Computed values

| compound | space group | functional | ρ [g cm⁻³] | E_hull (compound itself excluded from the hull) [meV/atom] | atomization energy per atom [eV atom⁻¹] |
|---|---|---|---|---|---|
| BeAlB | F-43m, #216 | r²SCAN | 2.56 | -31 | 4.61 |